Computed values

compound & symmetry & functional & remark & direction-averaged hole mass m$_h$ (harmonic mean) [m₀] \\
\hline
ScInN$_2$ & P4/mmm & SCAN & doubtful & 0.517 \\